Crystal & Space group & Case & Theory & Remark & E$_{surf}$ [J m-2] \\
\hline
Ti$_{3}$GeN$_{2}$ & P6$_{3}$/mmc & (10$\bar{1}$2) surface & GGA-PBEsol & - & 1.91 \\
MgSn(BO$_{3}$)$_{2}$ & R$\bar{3}$ & (2$\bar{1}$$\bar{1}$6) surface & r²SCAN & - & 1.27 \\
orthorhombic calcium zirconate & Pnma & (100) surface & r²SCAN & - & 1.38 \\
La$_{3}$SiN & Pnma & (100) surface & r²SCAN & - & 0.71 \\
Sr$_{2}$NiRh$_{2}$ intermetallic & Cmce & (010) surface & r²SCAN & - & 0.70 \\
beta-silver metavanadate & Cm & (40$\bar{1}$) surface & r²SCAN & may be polar & 0.46 \\
Ba$_{2}$GeS$_{4}$ & Pnma & (010) surface & r2SCAN+rVV10 & - & 0.47 \\
Zr$_{4}$Ir intermetallic & I4/m & (110) surface & r2SCAN+rVV10 & - & 1.87 \\
Hf$_{2}$Ta$_{2}$Al$_{3}$ intermetallic & P6/mmm & (11$\bar{2}$1) surface & r²SCAN & - & 2.24 \\
BaAg2SiS4 & I-42m & (211) surface & r²SCAN & - & 0.50 \\
stannite-type CuZn$_{2}$GaSe$_{4}$ & - & (110) surface & r²SCAN & - & 0.43 \\
Lu$_{4}$CoGe$_{8}$ (lutetium cobalt germanide) & Pmm2 & (111) surface, NSP calculation & r²SCAN & - & 1.19 \\
Ba$_{3}$SrO$_{4}$ (barium strontium oxide) & Pm$\bar{3}$m & (310) surface & r²SCAN & - & 0.56 \\
Sc$_{3}$RhO$_{6}$ (scandium rhodium oxide) & R$\bar{3}$ & (11$\bar{2}$0) surface & r²SCAN & may be polar & 1.74 \\
KLa2CuSe4 & Cmcm & (131) surface & r2SCAN+rVV10 & - & 0.61 \\
CaBi$_{6}$V$_{4}$O$_{20}$ (calcium bismuth vanadium oxide) & P$\bar{1}$ & (010) surface & r²SCAN & - & 0.56 \\
Mg2SnGeN4 & Pc & (110) surface & r²SCAN & may be polar & 1.93 \\
lithium calcium silicate & I$\bar{4}$2m & (001) surface & r²SCAN & - & 1.03 \\
Ni$_{6}$AlGe (nickel aluminum germanide) & P4/mmm & (001) surface & r²SCAN & - & 2.23 \\
strontium hydroxide & Pnma & (001) surface & r2SCAN+rVV10 & - & 0.54 \\
Mg3N2 & Pn-3m & (110) surface & r²SCAN & - & 0.27 \\
LaPtSi$_{2}$ (lanthanum platinum silicide) & Cmcm & (001) surface & r²SCAN & - & 1.23 \\
CaLa$_{2}$SnN (calcium lanthanum tin nitride) & P4/mmm & (101) surface & r²SCAN & - & 0.95 \\
LaNiIn$_{4}$ intermetallic & Cmcm & (100) surface, NSP calculation & r²SCAN & - & 0.89 \\
ThRuSi$_{2}$ (thorium ruthenium silicide) & P2$_{1}$/m & (100) surface & r²SCAN & - & 1.62 \\
spinel magnesium thiochromite & - & (311) surface & r2SCAN+rVV10 & - & 1.14 \\
Mn$_{3}$Fe$_{3}$Ga$_{2}$ intermetallic & P$\bar{4}$m2 & (001) surface & r²SCAN & - & 1.77 \\
Pb$_{3}$SnTe$_{4}$ (lead tin telluride) & P4/mmm & (110) surface & r2SCAN+rVV10 & - & 0.31 \\
rhombohedral LaCuO$_{3}$ & - & (10$\bar{1}$4) surface & r2SCAN+U & - & 1.19 \\
FeB-type MnB & Pnma & (210) surface & r²SCAN & - & 2.48 \\
Zn$_{4}$MnSe$_{4}$S & Imm2 & (110) surface & r²SCAN & - & 0.60 \\
As$_{16}$S$_{17}$ & P2 & (001) surface & r2SCAN+rVV10 & perhaps lowered by a distortion & 0.13 \\